ZnPt$_4$Nb$_2$Mg (R-3m)
functional: MS-PBEl
density of states within about 0.2 eV of the Fermi level: 0.653 states/eV per atom

Al6Si5 (R-3c), at 20 GPa
functional: SCAN
hole mass (harmonic mean over directions): 0.364 m_e

TeSe (P1)
functional: DFT (PBEsol)
lattice constant a: 4.112 Å
lattice constant b: 4.146 Å
lattice constant c: 11.09 Å
density: 6.248 g/cm³
mean distance to the nearest neighbour: 2.615 Å
shortest distance from Te to another atom: 2.659 Å

WTiZrTe$_6$ (P-31c)
functional: hybrid DFT (HSE06)
remark: doubtful: it includes the strain energy of another functional's geometry
energy relative to the P312 order: -1.150 meV/atom